Relaxed structures from a DFT study of these cases:
- the reaction Zr(NH2)2* + F* + NH3(g) → Zr(NH2)3* + HF(g) at a top Zr atom (originally bonded to 6 F; already out on the surface, 6.4 Å from its lattice site) on fluorinated monoclinic ZrO2(-111), with 18.0 F per nm²
- the reaction Zr(NH2)3* + F* → Zr vacancy + ZrF(NH2)3(g) at a top Zr atom (originally bonded to 6 F; already out on the surface, 6.4 Å from its lattice site) on fluorinated monoclinic ZrO2(-111), with 18.0 F per nm²
- the reaction Zr* + 4 F* → Zr vacancy + ZrF4(g) at a top Zr atom (originally bonded to 6 F; already out on the surface, 6.4 Å from its lattice site) on fluorinated monoclinic ZrO2(-111), with 18.0 F per nm²
- the reaction Zr* + 4 F* + 3 NH3(g) → Zr vacancy + ZrF(NH2)3(g) + 3 HF(g) at a top Zr atom (originally bonded to 6 F; already out on the surface, 6.4 Å from its lattice site) on fluorinated monoclinic ZrO2(-111), with 18.0 F per nm²
- a top Zr atom (originally bonded to 6 F; already out on the surface, 6.4 Å from its lattice site) carrying 2 NH2 (the surface has 2 F fewer) on fluorinated monoclinic ZrO2(-111), with 18.0 F per nm²
- a top Zr atom (originally bonded to 6 F; already out on the surface, 6.4 Å from its lattice site) carrying 3 NH2 (the surface has 3 F fewer) on fluorinated monoclinic ZrO2(-111), with 18.0 F per nm²

They can include metastable forms and reference structures, such as a clean host or a free molecule. Learned potentials proposed many of the starting structures, and made any amorphous part.

A slab (F45H6N3O48Zr36), relaxed in r2SCAN+rVV10 with the first 48 atoms held:
138
Lattice="11.9703 0 0 -4.9808 11.1149 0 0 0 30" pbc="T T F"
F 9.416 1.998 6.005
F 3.769 5.708 6.004
F -1.879 9.416 6
F 6.556 1.361 6.582
F 0.907 5.067 6.582
F 7.224 8.771 6.582
F 2.499 2.951 6.812
F 8.819 6.657 6.812
F 3.168 10.36 6.813
F -0.054 2.424 6.918
F 6.268 6.127 6.92
F 0.618 9.832 6.919
F 1.662 0.015 7.116
F 7.983 3.722 7.116
F 2.332 7.427 7.116
F 10.669 0.321 7.457
F 5.018 4.027 7.457
F -0.633 7.733 7.457
Zr 9.733 2.516 7.792
Zr 4.082 6.221 7.793
Zr -1.568 9.925 7.79
O 4.276 0.652 7.855
O -1.375 4.358 7.854
O 4.945 8.062 7.856
Zr 6.382 0.217 8.083
Zr 0.73 3.923 8.081
Zr 7.05 7.628 8.082
Zr 3.832 2.529 8.253
Zr -1.818 6.235 8.253
Zr 4.502 9.94 8.254
F 8.421 0.907 8.529
F 2.77 4.612 8.528
F -2.88 8.319 8.529
Zr 0.496 0.382 8.725
Zr 6.815 4.087 8.724
Zr 1.165 7.793 8.724
F 1.828 2.098 8.913
F 8.149 5.802 8.914
F 2.499 9.507 8.915
O 5.924 2.207 8.965
O 0.273 5.912 8.964
O 6.593 9.617 8.966
O -0.662 2.122 9.224
O 5.658 5.827 9.225
O 0.008 9.533 9.225
O 8.57 3.279 9.473
O 2.92 6.984 9.473
O -2.73 10.69 9.473
O 3.85 2.97 10.197
O -1.812 6.657 10.212
O 4.535 10.389 10.198
O 6.677 0.24 10.537
O 1.002 3.951 10.531
O 7.347 7.637 10.587
O 0.227 0.303 10.83
O 6.548 4.004 10.824
O 0.897 7.708 10.837
Zr 5.558 2.018 11.139
O 4.242 0.463 11.248
Zr -0.133 5.748 11.158
Zr 6.234 9.441 11.169
Zr -0.263 2.361 11.286
O -1.405 4.146 11.328
O 4.911 7.868 11.257
Zr 0.388 9.787 11.337
Zr 6.04 6.073 11.366
Zr 8.608 3.544 11.492
Zr 2.977 7.266 11.499
O 9.756 1.749 11.62
O 4.072 5.439 11.62
O -1.564 9.155 11.595
Zr -2.69 10.987 11.558
Zr 8.474 0.154 11.772
Zr 2.793 3.822 11.776
Zr -2.837 7.579 11.822
O 2.462 9.303 12.048
O 1.728 1.925 12.082
O 8.095 5.562 12.101
O 7.349 1.997 12.347
O 1.668 5.686 12.361
O -3.96 9.416 12.386
O 4.484 2.869 12.677
O -1.158 6.562 12.729
O 5.182 10.289 12.7
F -0.228 2.717 13.388
O 6.056 6.485 13.422
O 0.497 10.224 13.378
O 2.688 0.109 13.662
F 8.892 3.708 13.685
O 3.267 7.436 13.663
O 8.127 0.021 13.887
O 2.446 3.748 13.938
O -3.251 7.436 13.92
F 0.77 7.615 14.102
Zr 2.157 9.279 14.141
Zr 7.715 5.53 14.186
Zr 1.424 1.767 14.32
O 6.505 3.874 14.291
O 0.176 0.151 14.39
Zr 2.106 5.776 14.443
Zr 7.581 2.042 14.625
Zr 4.575 3.366 14.68
F 6.255 8.846 14.672
Zr -3.543 9.497 14.653
O 5.672 1.454 14.786
Zr -1.251 7.037 14.815
O -1.484 9.031 14.81
Zr 5.217 10.863 14.764
F 9.725 1.712 14.928
F 0.182 5.325 14.892
O 4.065 5.326 15.073
Zr -0.667 10.935 15.086
Zr 4.898 7.171 15.185
F 3.288 1.839 15.413
F 3.919 9.201 15.353
F 9.4 5.538 15.455
F 6.697 6.182 15.843
F 1.028 9.724 15.778
F 0.793 2.531 15.952
F 2.438 7.071 15.964
F -2.706 10.874 16.037
F 7.666 0.663 16.269
F -3.777 8.529 16.296
N 7.768 3.106 16.593
F -0.576 7.161 16.601
F 5.597 10.706 16.629
F 5.036 3.22 16.69
H 7.509 4.076 16.751
H 8.703 2.978 16.978
F 4.926 7.488 17.043
N 4.703 0.28 17.248
H 3.839 0.633 17.66
Zr 6.382 1.71 17.748
H -0.083 10.518 17.732
H 3.329 11.113 18.629
N 7.593 0.638 18.95
F 5.731 2.635 19.274
H 7.612 0.686 19.961

A slab (F45H6N3O48Zr36), relaxed in r2SCAN+rVV10 with the first 48 atoms held:
138
Lattice="11.9703 0 0 -4.9808 11.1149 0 0 0 30" pbc="T T F"
F 9.416 1.998 6.005
F 3.769 5.708 6.004
F -1.879 9.416 6
F 6.556 1.361 6.582
F 0.907 5.067 6.582
F 7.224 8.771 6.582
F 2.499 2.951 6.812
F 8.819 6.657 6.812
F 3.168 10.36 6.813
F -0.054 2.424 6.918
F 6.268 6.127 6.92
F 0.618 9.832 6.919
F 1.662 0.015 7.116
F 7.983 3.722 7.116
F 2.332 7.427 7.116
F 10.669 0.321 7.457
F 5.018 4.027 7.457
F -0.633 7.733 7.457
Zr 9.733 2.516 7.792
Zr 4.082 6.221 7.793
Zr -1.568 9.925 7.79
O 4.276 0.652 7.855
O -1.375 4.358 7.854
O 4.945 8.062 7.856
Zr 6.382 0.217 8.083
Zr 0.73 3.923 8.081
Zr 7.05 7.628 8.082
Zr 3.832 2.529 8.253
Zr -1.818 6.235 8.253
Zr 4.502 9.94 8.254
F 8.421 0.907 8.529
F 2.77 4.612 8.528
F -2.88 8.319 8.529
Zr 0.496 0.382 8.725
Zr 6.815 4.087 8.724
Zr 1.165 7.793 8.724
F 1.828 2.098 8.913
F 8.149 5.802 8.914
F 2.499 9.507 8.915
O 5.924 2.207 8.965
O 0.273 5.912 8.964
O 6.593 9.617 8.966
O -0.662 2.122 9.224
O 5.658 5.827 9.225
O 0.008 9.533 9.225
O 8.57 3.279 9.473
O 2.92 6.984 9.473
O -2.73 10.69 9.473
O 3.841 2.957 10.223
O -1.81 6.642 10.209
O 4.532 10.408 10.172
O 6.66 0.26 10.534
O 7.335 7.626 10.532
O 1.016 3.931 10.568
O 0.228 0.306 10.825
O 6.551 4.008 10.821
O 0.891 7.697 10.845
Zr 6.227 9.416 11.109
Zr 5.54 2.046 11.164
Zr -0.099 5.74 11.176
O 4.903 7.862 11.239
O 4.247 0.461 11.284
Zr -0.252 2.356 11.31
Zr 6.022 6.071 11.34
Zr 0.38 9.783 11.339
O -1.392 4.152 11.354
Zr 8.619 3.555 11.483
Zr 2.958 7.241 11.534
Zr -2.692 10.977 11.541
O 9.761 1.753 11.608
O 4.069 5.426 11.6
O -1.576 9.149 11.579
Zr 8.431 0.177 11.721
Zr -2.847 7.573 11.783
Zr 2.797 3.828 11.857
O 2.441 9.326 12.021
O 1.765 1.88 12.128
O 8.082 5.579 12.095
O -3.986 9.388 12.333
O 7.372 2.028 12.368
O 1.671 5.67 12.402
O 5.117 10.263 12.607
O 4.539 2.882 12.743
O -1.162 6.638 12.705
F -0.128 2.749 13.399
O 6.024 6.466 13.404
O 0.449 10.131 13.408
O 3.28 7.495 13.64
O 2.692 0 13.657
F 8.941 3.781 13.683
O 8.087 0.046 13.858
O -3.261 7.464 13.921
O 2.433 3.703 13.989
Zr 2.175 9.26 14.129
O 0.15 0.142 14.181
Zr 7.654 5.562 14.171
F 0.793 7.579 14.242
Zr 1.476 1.685 14.328
O 6.6 3.813 14.384
F 6.214 8.84 14.54
Zr 5.187 10.867 14.538
F -0.016 5.232 14.581
Zr -3.597 9.508 14.582
Zr 7.83 2.088 14.666
Zr 2.024 5.714 14.671
F 5.819 1.344 14.805
O 9.874 1.716 14.768
Zr 4.614 3.458 14.78
Zr -1.265 7.009 14.77
O 4.108 5.365 15.013
O -1.568 9.015 15.041
Zr -0.684 10.822 15.144
Zr 4.85 7.236 15.193
F 3.413 1.791 15.298
F 3.945 9.323 15.353
F 9.353 5.598 15.482
F 6.669 6.247 15.829
F 1.15 9.823 15.787
F 1.945 0.033 15.919
F 2.708 7.257 15.948
N 0.359 2.416 16.203
H 0.483 3.438 16.181
F 7.946 8.808 16.323
F 8.189 0.835 16.37
F 1.79 4.818 16.37
F -0.443 6.919 16.505
F 5.18 3.204 16.611
N 8.439 3.217 16.562
H 8.589 4.218 16.637
N 5.684 10.973 16.781
Zr 10.238 1.975 16.858
F 4.393 0.038 17.007
H 0.947 2.145 16.999
F 5.077 7.769 17.009
H 6.633 10.719 17.058
H 7.708 2.989 17.237
H 5.067 10.324 17.269
F 10.519 2.428 18.691

A slab (F45H6N3O48Zr36), relaxed in r2SCAN+rVV10 with the first 48 atoms held:
138
Lattice="11.9703 0 0 -4.9808 11.1149 0 0 0 30" pbc="T T F"
F 9.416 1.998 6.005
F 3.769 5.708 6.004
F -1.879 9.416 6
F 6.556 1.361 6.582
F 0.907 5.067 6.582
F 7.224 8.771 6.582
F 2.499 2.951 6.812
F 8.819 6.657 6.812
F 3.168 10.36 6.813
F -0.054 2.424 6.918
F 6.268 6.127 6.92
F 0.618 9.832 6.919
F 1.662 0.015 7.116
F 7.983 3.722 7.116
F 2.332 7.427 7.116
F 10.669 0.321 7.457
F 5.018 4.027 7.457
F -0.633 7.733 7.457
Zr 9.733 2.516 7.792
Zr 4.082 6.221 7.793
Zr -1.568 9.925 7.79
O 4.276 0.652 7.855
O -1.375 4.358 7.854
O 4.945 8.062 7.856
Zr 6.382 0.217 8.083
Zr 0.73 3.923 8.081
Zr 7.05 7.628 8.082
Zr 3.832 2.529 8.253
Zr -1.818 6.235 8.253
Zr 4.502 9.94 8.254
F 8.421 0.907 8.529
F 2.77 4.612 8.528
F -2.88 8.319 8.529
Zr 0.496 0.382 8.725
Zr 6.815 4.087 8.724
Zr 1.165 7.793 8.724
F 1.828 2.098 8.913
F 8.149 5.802 8.914
F 2.499 9.507 8.915
O 5.924 2.207 8.965
O 0.273 5.912 8.964
O 6.593 9.617 8.966
O -0.662 2.122 9.224
O 5.658 5.827 9.225
O 0.008 9.533 9.225
O 8.57 3.279 9.473
O 2.92 6.984 9.473
O -2.73 10.69 9.473
O 3.84 2.95 10.205
O -1.811 6.645 10.206
O 4.529 10.411 10.189
O 6.664 0.236 10.536
O 1.006 3.941 10.527
O 7.327 7.638 10.544
O 0.228 0.307 10.822
O 6.545 4.005 10.815
O 0.896 7.696 10.845
Zr 5.57 2.021 11.133
Zr 6.205 9.444 11.149
Zr -0.108 5.74 11.158
O 4.258 0.462 11.307
Zr -0.269 2.356 11.289
O -1.392 4.151 11.346
Zr 6.022 6.078 11.329
O 4.898 7.868 11.254
Zr 0.394 9.775 11.347
Zr 8.604 3.537 11.496
Zr 2.957 7.249 11.535
O -1.582 9.147 11.547
Zr -2.688 10.967 11.534
O 9.773 1.758 11.625
O 4.058 5.436 11.586
Zr 8.45 0.172 11.785
Zr 2.776 3.847 11.792
Zr -2.858 7.584 11.772
O 2.469 9.313 12.036
O 1.728 1.911 12.102
O 8.083 5.579 12.066
O 7.379 2.002 12.319
O -3.976 9.397 12.346
O 1.647 5.654 12.405
O 4.513 2.931 12.67
O -1.15 6.633 12.707
O 5.145 10.306 12.672
F -0.212 2.76 13.447
O 6.025 6.466 13.399
O 0.434 9.988 13.405
O 2.74 0.03 13.627
F 9.122 3.876 13.7
O 3.279 7.445 13.657
O 8.07 0.013 13.913
O 2.443 3.705 13.945
O -3.256 7.454 13.901
Zr 7.657 5.567 14.13
Zr 2.194 9.236 14.148
O 0.181 0.174 14.167
O 6.632 3.818 14.169
F 5.614 1.252 14.347
Zr 1.553 1.668 14.268
F 0.815 7.458 14.253
Zr 4.646 3.43 14.622
F -0.134 5.06 14.638
F 6.237 8.813 14.554
Zr -3.638 9.512 14.621
Zr 2.076 5.678 14.66
Zr -1.256 7.099 14.728
Zr 5.214 10.922 14.689
Zr 7.592 1.999 14.883
O 9.711 1.722 14.959
O 4.133 5.311 15.04
O -1.582 9.028 14.999
Zr 4.872 7.224 15.217
Zr -0.683 10.822 15.151
F 3.419 1.863 15.358
F 9.443 5.568 15.448
F 3.977 9.282 15.378
Zr -1.404 3.527 15.616
F 6.692 6.159 15.824
F 1.068 9.685 15.777
F -2.909 11.058 15.909
N 0.456 2.349 16.039
F 2.731 7.202 15.962
F 5.711 2.834 16.22
F 8.064 8.604 16.284
F 7.437 0.784 16.355
N 8.472 3.349 16.405
F 1.753 4.796 16.354
F -0.433 6.906 16.457
F 5.933 10.739 16.479
H 0.219 1.544 16.622
H 1.045 2.951 16.615
H 7.956 4.154 16.751
F 4.497 0.129 16.982
F 5.075 7.588 17.053
H 8.516 2.715 17.202
N -1.114 4.038 17.543
H -0.2 4.221 17.939
H -1.813 4.449 18.147
